First-principles data

DFT (r2SCAN) predicts that a (100)-oriented surface of GaAl4N5 [I-4] (t_film = 7.0 Å) has a conduction band minimum below the vacuum level of 5.06 eV.
MS2 gives a sheet of IrSF [P3m1] (4 monolayers) (remark: doubtful) a conduction band minimum below the vacuum level of 3.87 eV.